First-principles data

r²SCAN run on Hf5CuPb3 (space group P6_3/mcm) finished: intermediate principal plasma energy normalized to the largest = 0.43, solar-weighted absorptance of a planar surface = 48 %, T_vis (daylight, 10 nm thick film) = 24 %, LSPR quality factor −ε′/ε″ (λ = 300 nm) = 0.00, R(300 nm) = 43 %, reflectance difference between polarizations at 300 nm = 3 points